Task: estimate the optB88-vdW//rev-vdW-DF2 result for the reaction Rh(C2H4)2(acac)* → Rh(C2H4)2* + acac* on Rh(211) precovered with 11.2 B per nm² (1.78 nm² cell, acac: acetylacetonate) (remark: the same calculation in rev-vdW-DF2 missed its lab check on clean surfaces' barriers; DFT didn't follow the whole path).
Answer: activation barrier from the adsorbed reactant 0.64 eV and energy of the transition state relative to the gas-phase reactant -2.17 eV